Crystal	Symmetry	Method	Remark	Mixing energy relative to Zr$_3$Ti$_5$N$_4$ and Hf$_3$Ti$_5$N$_4$ in the Amm2 structure [meV/atom]
HfZr$_2$Ti$_5$N$_4$	#38	PBE	doubtful: it includes the strain energy of another functional's geometry	0.909